Calculated properties

Pca2₁ ZrO2 with 6.25% Sc on cation sites and 3.12% F on anion sites, stress-free, one quasi-random Zr30Sc2O62F2 cell, uniform polarization reversal through the tetragonal structure by DFT-LDA (remark: the same calculation in r2SCAN+rVV10 missed its lab check; real films switch at far lower fields) => intrinsic coercive field for forward switching, from the steepest slope of the energy path 11.6 MV/cm, intrinsic switching field from the maximum slope of the energy path, backward 10.1 MV/cm